Computed values

Crystal; System; Theory; Remark; (+1/0) CTL referenced to the VBM of β-Ga2O3 [eV]
H interstitial near the a-Al2O3/β-Ga2O3(-201) interface; 0.2 Å into the β-Ga2O3 from interface 1, bonded to 1 O at charge +1, bonded to 3 Al at charge -1; TASK; "one site in one model; one charge is only metastable; includes a wider rearrangement of the stack; not converged with the cell's size; the same calculation in HSE06 missed its lab check"; 5.60